First-principles data

- amorphous In-Ga-Zn-O (In:Ga:Zn = 2:3:1), O atom (neighbours Ga at 1.80 Å (which has 5 O), In at 2.03 Å (6 O), In at 2.11 Å (6 O); 3.92 Å from the defect) at an O vacancy (charge 0; the missing O was bonded to 1 In, 1 Ga and 2 Zn; nearest metals Ga at 1.3 Å, Zn at 1.8 Å, Zn at 1.9 Å, In at 2.4 Å and In at 3.3 Å), 1 eV broadening applied, energy calibrant: measured ZnO peak: LAK with a full core hole on r2SCAN geometries (remark: such values missed their lab check; a learned potential made the glass) leading-edge position of the O K-edge XAS at σ_abs = 0.25 Mb 532.26 eV, O K-edge XAS centroid (528–548 eV) 538.87 eV, energy position of peak 1 of 2 in the O K-edge X-ray absorption near-edge structure 537.9 eV, E_peak (O K-edge XAS, 2nd of 2 peaks) 545.5 eV
- Ni3Si in Pm-3m, interstitial Br, most stable site, Br takes a site of Si and pushes that atom out, Br next to 10 Ni, one Si atom moved from its own site to a site of Ni, host Ni displaced off the lattice sites, Br taken from Br2 gas: RPBE on rescaled r2SCAN geometries (remark: not checked against measurements; the small cell strains the interstitial, raising its energy) solution energy E_sol excluding zero-point energy 7.20 eV, impurity solution energy after r2SCAN zero-point correction 7.23 eV
- Ca-doped wurtzite ZnO with Ca on 25% of cation sites, ε = +3% (biaxial), (0001) film, Zn36Ca12O48 SQS supercell, collective wurtzite-to-wurtzite inversion via the layered-hexagonal geometry: r2SCAN+rVV10 (remark: not checked against measurements) ferroelectric switching barrier 62.7 meV per formula unit, ΔE between final and initial polarization states, E_final − E_initial, with dopants kept on their original sites 1.9 meV per formula unit, half the switched polarization along c 53.6 μC cm⁻²
- beta-Ga2O3 in C2/m, S on O's site, on the O site with 3 Ga neighbours at a mean 1.91 Å, net spin 0 μB at charge +2 and 1 μB at charge +1: r2SCAN (remark: one charge is never the lowest (negative U); one vibration describes it poorly; the host also self-traps holes; such barriers missed their lab check, and real ones can be far lower) classical hole trapping barrier from configuration-coordinate potential energy curves, defect charge +1 before capture 0.41 eV